Computed values

* Nb₃W₂ (space group #139): DFT-r2SCAN DOS within ~0.2 eV of EF 0.815 states/eV per atom
* NaCl-type HfC: TM DOS within ~0.2 eV of EF 0.138 states/eV per atom